Simulation summary

We ran DFT (PBEsol) on Na substituting for Cd (site 3 of 3) in CuCd6InO8 (space group P-42m) (1 in 12) and found that its ΔE_sub is -0.49 eV.